First-principles data

Ir(cod)Cp adsorbed on Ir(211) precovered with 5.5 H per nm² (1.82 nm² cell, cod: 1,5-cyclooctadiene) was studied in RPBE//rev-vdW-DF2 (remark: the same calculation in rev-vdW-DF2 missed its lab check on clean surfaces), where its formation energy (against Ir(cod)Cp(g)) equals 0.54 eV and its change in adsorption energy relative to the clean surface (positive = weaker binding) equals 1.83 eV.
An O atom (bonded to 3 In; to 2 In and 1 Ga without the defect; 3.46 Å from the defect) at an O vacancy (charge +2; the missing O was bonded to 1 In and 2 Ga; nearest metals Ga at 1.9 Å, Ga at 2.1 Å, In at 2.1 Å, In at 3.3 Å and Ga at 3.5 Å) in non-crystalline In–Ga–Zn oxide with [In]:[Ga]:[Zn] = 3:2:1 was studied in r2SCAN (remark: not checked against measurements; a learned potential made the glass; includes a lasting rearrangement of the glass; without the cell's charged background, about 0.2 eV higher per unit of positive charge; with the core hole its sign may differ), where its initial-state oxygen 1s core-electron binding energy minus its mean value in the film without defects equals -0.16 eV and its O 1s binding energy shift in the initial-state approximation, relative to the same atom without the defect equals 0.76 eV.
The Mg_Hf defect in HfO2 (hafnium oxide) [Pca21] (charge -1, spin 1/2, about C1 symmetry, nucleus: Hf with 7 O at 2.02 to 2.26 Å, 2.26 Å from the atom with the most spin) was studied in HSE06 (remark: this charge is never the stable one; the electron may be partly the host's own; the isotropic part lacks core polarization), where its isotropic hyperfine coupling constant of ¹⁷⁷Hf equals -15.3 MHz and its dipolar ¹⁷⁷Hf hyperfine coupling constant T (A∥ = a_iso + 2T) equals -0.70 MHz.
Within rev-vdW-DF2, the band of the Hf-O stretch of OH bonded to Hf (mixed with the bend of OH bonded to Hf; the 2nd highest in wavenumber of 3 such; one mode per cell) at the reacting site before the step Hf-O-H* + AlMe3 → Hf-O-AlMe2* + CH4 (earlier: HfCl4 binds at O-H and loses Cl as HCl, then H2O replaces the grafted group's Cl with OH, releasing HCl (three times)) on alpha-cristobalite SiO2 (101) surface carrying 4.9 × 10¹⁴ single silanols/cm² (computational cell 1.6 nm² in area) (remark: not checked against measurements; less sure, as it couples to atoms that were held) is found to have an IR intensity per cell with the field normal to the surface of 1.1 km/mol.
the first transition state in the aqueous cleavage of the Ge-H bond of Ge(SiH3)3-H (a cluster model of SiGe) by NH2O⁻ (3 further explicit waters, etchant at 1 mol/L, associative path; at this point: Ge-O forms) was studied in ωB97M-V/SMD//B3LYP-D4, where its Ge-H Wiberg bond order (bond to the leaving group) equals 0.94, its IAO net charge q(Ge) of the central atom equals 0.01 e, its IAO partial charge of the leaving hydrogen atom equals -0.07 e and its Wiberg bond order of the Ge–O bond being formed equals 0.11.
Within B3LYP-D4/C-PCM, the reaction intermediate of Si–C bond cleavage by HF2⁻ ions in water for Si(OH)3-CH3, a molecular cluster representing low-k SiCOH (1 further explicit water, etchant at 1 mol/L, associative path; at this point: adduct) is found to have a length of the Si–C bond to the leaving group of 1.873 Å, a Si–F bond distance (new bond) of 1.770 Å and an angle of the new bond relative to the bond to the leaving group of 91 °.
BAs [F-43m] (under a constant hydrostatic tension of 2 GPa, in tension along [111], other stresses relaxed, stress and strain counted from the hydrostatic state) was studied in RPBE (remark: not checked against measurements), where its ideal tensile strength σ_ideal at the first Cauchy stress maximum equals 22.5 GPa and its engineering tensile strain at peak stress equals 13.8 %.
Within r2SCAN+rVV10 on rescaled r2SCAN geometries, the Cl_i defect in RuO2 (ruthenium dioxide) [P42/mnm] (lowest-energy site, Cl kicks out O and occupies its site, Cl coordinated by 3 Ru and 8 O, host O displaced off-lattice, Cl referenced to gas-phase Cl2) (remark: not checked against measurements; run without spin, though r2SCAN would give the crystal moments) is found to have an energy of solution ΔE_sol (ZPE not included) of 5.01 eV and a solution energy including r2SCAN zero-point energy of 5.06 eV.
an O vacancy with added F near the interface of amorphous HfO2 on amorphous SiO2 (5.5 Å into the amorphous HfO2 from interface 1) was studied in HSE06 (remark: one site in one model; a lower structure may be missing; not checked against measurements), where its binding energy of F relative to a free F atom (positive if bound), Fermi level at the VBM of amorphous HfO2 equals 3.08 eV and its fluorine binding energy (positive when bound, relative to the free atom) for a midgap Fermi level in amorphous HfO2 equals 5.85 eV.
Within r2SCAN+rVV10, the etch step (*Si)2(*SiH)Si• + CF3I(g) → (*Si)2(*SiH)SiI + CF3(g) (the dangling bond taking I from CF3I) on H-terminated Si(100)-(2×1) (one H per dimer atom) (simulation box with 1.18 nm² in-plane area) is found to have an outward dipole difference per cell, μ_final − μ_initial, between the surfaces after and before the step, with any gaseous product desorbed of -0.11 e Å.
Within HSE06//r2SCAN+rVV10, the removal of one surface atom as GaCl3(g) on NH2/H-terminated GaN(10-10) (NH2 on every top Ga, H on every top N) with 6.1 NH2 nm⁻² exchanged for Cl (periodic surface cell, 0.99 nm² in area) (remark: not checked against measurements; an upper bound) is found to have an energy cost of removal at the easiest site found, with any ligands abstracted from the surface of 5.21 eV.
An unsupported nanowire of diameter 0.46 nm with its axis along [110], made of Nb3Al (triniobium aluminide) [Pm-3n] (7 atoms per unit cell, composition Al2Nb5, T = 300 K, transport along the wire axis) was studied in RPBE on rescaled r2SCAN geometries (remark: not checked against measurements), where its ballistic conductance G_b equals 0.826 G₀, its ballistic conductance per unit cross-sectional area equals 0.376 ×10¹⁵ S/m², its ballistic conductance per area normalized to the bulk value equals 0.381, its σ/σ_bulk in the constant relaxation time approximation with τ = τ_bulk equals 0.324 and its percentage of ballistic conductance carried by majority-spin electrons equals 59 %.
the gas-phase abstraction pathway from Sn(CH3)4 + O to Sn(CH2)(CH3)3 + OH was studied in transition-state theory with Eckart tunneling on PW6B95-D3(BJ)//ωB97X-D3(BJ), where its log10 k_HPL at 100 °C (k in cm³/molecule/s) equals -12.1, its log10 k_HPL at 200 °C (k in cm³/molecule/s) equals -11.9, its log10 k_HPL at 300 °C (k in cm³/molecule/s) equals -11.8 and its log10 k_HPL at 400 °C (k in cm³/molecule/s) equals -11.6.
A Zn atom (bonded to 4 O; 2.84 Å from the defect) at an O vacancy with one H 3.7 Å away (charge -1; as H on metal; the missing O was bonded to 1 In and 2 Zn; the metals nearest to the vacant site are Zn at 1.7 Å, In at 1.8 Å, Zn at 1.8 Å, Zn at 3.0 Å and In at 3.4 Å) in amorphous In-Zn mixed oxide with a molar In-to-Zn ratio of 2:1 was studied in LAK on r2SCAN geometries (remark: such values missed their lab check; a learned potential made the glass; it may ionize in a larger cell; metals trap two of the electrons, and in HSE06 such forms are almost never as stable as charge +1), where its ⁶⁷Zn quadrupolar coupling constant C_Q equals 23.1 MHz.
A Ti atom (bonded to 4 O, and to O of the surface) of intact adsorbed Ti(OMe)4 on hydroxylated α-Al2O3(0001), with 15.3 bridging OH per nm² (coverage 0.73 per nm²) was studied in r2SCAN on r2SCAN+rVV10 geometries, where its Q_Bader of Ti (ground state) equals 2.27 e.
Within r2SCAN+rVV10, SiH2(NEt2)2 adsorbed on Ge(100)-(2×1), with one Cl on each dimer atom (coverage 0.39 per nm², intact) (remark: not checked against measurements) is found to have an adsorption energy (negative if bound) of -0.51 eV.
A Cl atom (bonded to Hf, and to 3 Ta of the surface; one of 2 alike) of intact adsorbed HfCl4 on bare Ta(110) (coverage 0.81 per nm²) was studied in r2SCAN+rVV10 (remark: partly dissociated, with a bond stretched by over 18%), where its bond distance R(Cl–Hf) equals 2.83 Å, its shortest Cl–Ta bond length to the surface equals 2.61 Å, its length of the longest bond from chlorine to surface tantalum equals 2.69 Å and its height above the topmost non-hydrogen atom of the adsorbate-free surface equals 2.0 Å.
dissociation of adsorbed SiIOCH(CH3)2 into adsorbed CH3CH(CH3)O and SiI on Si/Ti-terminated C54-TiSi2(131) (axis setting a < b < c) was studied in r2SCAN+rVV10//rev-vdW-DF2 (remark: not checked against measurements), where its energy change of the surface reaction, each species adsorbed on its own equals -0.18 eV.
The reaction GaH* + F* + H2(g) → GaH2* + HF(g) at a top Ga atom (originally bonded to 5 F) on 5-coordinated surface site of GaF3 (01-12) (periodic surface cell, 2.01 nm² in area) was studied in r2SCAN+rVV10 (remark: not checked against measurements; a state may be metastable), where its reaction energy of ligand uptake equals 1.41 eV.
the reaction Ru(cymene)(tmm)* → Ru(cymene)* + tmm* on Ru(0001) precovered with 7.5 O per nm² (1.59 nm² cell, cymene: p-cymene, tmm: trimethylenemethane) was studied in harmonic transition-state theory on rev-vdW-DF2 (remark: this method missed its lab check on clean surfaces' barriers; only an estimate, as no saddle converged; may be too fast, as any rise to the separated fragments isn't counted), where its log10(k_1/s⁻¹), forward step, T = 200 °C equals 10.7, its log10(k_1/s⁻¹), forward step, T = 300 °C equals 11.0 and its log10(k_1/s⁻¹), forward step, T = 400 °C equals 11.3.
A C atom (bonded to 3 H and C) of intact adsorbed HNEtMe on bare Mo(110) (coverage 0.89 per nm²) was studied in RPBE ΔSCF on r2SCAN+rVV10 geometries (remark: not checked against measurements), where its core-level C 1s binding-energy shift (relative to C bonded to 3 H and C in gaseous HNEtMe, after adding the adsorbate-free surface's work function) equals -1.12 eV.
Within PBEsol on HSE06 geometries, the Nb_Zr–F_i pair in baddeleyite (zirconia) (charge -1, spin 1/2, about C1 symmetry, nucleus: Zr with 7 O at 2.06 to 2.24 Å, 3.42 Å from the atom with the most spin) (remark: not checked against measurements) is found to have a quadrupole interaction constant eQV_zz/h for zirconium-91 of -25.9 MHz.
[Ge(C6H4O2)2(OH)(H2O)]⁻ in aqueous solution (octahedral, singlet, ligand bound by 4 phenolic O; ligand, in any protonation state: catecholate) was studied in B3LYP-D4/C-PCM with no outer waters, where its shortest bond length from Ge to the ligand's phenolic O equals 1.890 Å, its longest bond length from Ge to the ligand's phenolic O equals 1.910 Å, its Ge–O_OH distance equals 1.836 Å and its Ge–O distance to the aqua ligand equals 2.175 Å.
an isolated slab with 6 metal-atom layers built from bulk ferroelectric Pca21 Hf0.5Zr0.5O2 in the (100) orientation (peroxide-forming O adatoms at a coverage of 1 per 26 Å² on each side, polar axis along [001], Hf and Zr on alternating planes) was studied in LDA on r2SCAN+rVV10 geometries (remark: not checked against measurements; the bare film is only metastable), where its chemisorption energy per O from O2 as a peroxo species on the bare film (negative when favoured) equals -0.396 eV.
Within LC-ωPBE-D3(BJ)/SMD//B3LYP-D4, the aqueous cleavage of the Ge-Si bond of Ge(SiH3)(OH)2-SiH3 (a cluster model of SiGe) by HF2⁻ (6 further explicit waters, etchant at 1 mol/L, associative path) (remark: this method missed its lab check) is found to have a Gibbs energy change ΔG for forming the prereaction complex from the separated reactants at 25 °C of 15.4 kJ mol⁻¹, a free energy of intermediate 1 (adduct) at 25 °C with respect to the separated reactants of 38.3 kJ mol⁻¹, a ΔG_TS2 relative to the free reactants (Ge-Si breaking, T = 25 °C) of 148.2 kJ mol⁻¹, a G(INT2) − G(separated reactants) at 25 °C (bond broken, new group on the center) of 140.4 kJ mol⁻¹, a TS3 Gibbs energy vs. free reactants (2 H transfers, 25 °C) of 145.7 kJ mol⁻¹ and a Gibbs free energy of the product complex relative to the separated reactants at 25 °C of -0.5 kJ mol⁻¹.
Within RPBE, GB diffusion of Si in fcc Rh, Σ9 (114)[1-10] symmetric tilt boundary (remark: the same calculation in r2SCAN missed its lab check) is found to have a migration energy of the Si–vacancy pair on Rh sites along [1-10] of 0.98 eV, a migration energy of the Si–vacancy pair on Rh sites along [22-1] of 1.13 eV, an energy barrier for Si interstitial or interstitialcy migration along [1-10] of 0.44 eV and an energy barrier for Si interstitial or interstitialcy migration along [22-1] of 1.81 eV.
MoF6 on unpassivated GaAs(110) (molecular adsorbate, areal density 0.74 nm⁻²) was studied in r2SCAN+rVV10 (remark: this method missed its lab check), where its adsorption energy (negative if bound) equals -0.89 eV.
Within r2SCAN, an interfacial N dangling bond backed by three Ga, with F added, in Si3N4 on the polar faces of GaN (1.1 Å inside GaN from interface 2, Si3N4/GaN on the (000-1) N face) (remark: one site in one model; the site was built around H, so may be tight; a lower structure may be missing; the passivant doesn't stay bonded at the defect; the defect moves or rebonds away from this site; its depth differs with its charge; not checked against measurements) is found to have a F trapping energy relative to the F interstitial 4.9 Å into GaN (positive = bound), E_F at the gap center of GaN of 2.59 eV and a F trapping energy relative to the F interstitial 4.9 Å into GaN (positive = bound), E_F = E_C of GaN of 2.57 eV.
the reaction ZrCp2Cl* → ZrCpCl* + (Cp)* on Si-terminated ZrSi2(021) (axes c < a < b) was studied in harmonic transition-state theory on r2SCAN+rVV10//rev-vdW-DF2 (remark: the same calculation in rev-vdW-DF2 missed its lab check on barriers; DFT didn't follow the whole path), where its log10(k_1/s⁻¹), forward step, T = 200 °C equals 1.8, its log10(k_1/s⁻¹), forward step, T = 300 °C equals 3.9, its log10(k_1/s⁻¹), forward step, T = 400 °C equals 5.3 and its log10(k_rev/s⁻¹) at 300 °C, per site at unit coverages equals -1.2.
Within PBEsol on r2SCAN geometries, the recoil ejection of O from the surface of clean Al(110) + 26.7 O/nm² (primary knock-on atom O in the topmost position, 2 O–Al bonds to the slab, directed along the normal toward vacuum, 0.90 nm² cell, 0 K) (remark: the same calculation in r2SCAN missed its lab check on differences between elements' cohesive energies) is found to have an energy to remove a neutral O atom to infinity without relaxation of 9.15 eV.
A Ga atom (bonded to 6 O at 1.90 to 2.29 Å) in amorphous In-Ga-Zn oxide (In:Ga:Zn = 1:2:1) (defect-free, quenched sample 8) was studied in r2SCAN (remark: such values missed their lab check; a learned potential made the glass), where its ⁷¹Ga quadrupole coupling constant (C_Q) equals 21.9 MHz and its quadrupolar asymmetry parameter η_Q equals 0.48.
SiH2Cl2 adsorbed on Si-terminated Mo3Si(110) precovered with 8.9 Cl per nm² (slab area 1.35 × 10⁻¹⁴ cm² per cell) was studied in rev-vdW-DF2 (remark: this method missed its lab check on clean surfaces; it may split as it lands), where its adsorption energy E_ads (negative = bound) equals -0.28 eV.